Compound; System; Theory; Remark; Shortest cell edge in the pseudocubic setting [Å]; Intermediate-length cell edge in the pseudocubic setting [Å]; Maximum pseudocubic lattice parameter [Å]
antipolar orthorhombic (Pbca) Hf0.5Zr0.5O2 with Ce on 6.25% of the cation sites; clamped to the polar phase's (111) plane at +3% biaxial strain, in its own lowest orientation, one quasi-random Hf15Zr15Ce2O64 cell; GGA-PBEsol; not checked against measurements; 5.115; 5.137; 5.310